Computed values

## Hf4VIn3 in P4/mmm
r2SCAN meta-GGA results
V-site μ_spin magnitude (incl. SOC): 1.96 μB

## Ca3PdN in Pmma
r2SCAN meta-GGA results
D(EF): 0.29 per eV per atom

## tetragonal In3I2Cl in I4/mmm
r2SCAN+rVV10 results
electron effective mass for density of states calculations: 1.1 m0
conduction band effective density of states Nc at 300 K: 2.8e+19 cm^-3
energy of the next conduction band above the lowest one: 0.47 eV
effective hole mass: 0.32 m0
m*_DOS,h: 0.97 m0
effective density of states in the valence band at 300 K: 2.4e+19 cm^-3

## orthorhombic CaPt5Si2 in Immm
r2SCAN meta-GGA results
stiffness matrix element C44: 58.4 GPa
stiffness matrix element C55: 113 GPa
stiffness matrix element C66: 73.2 GPa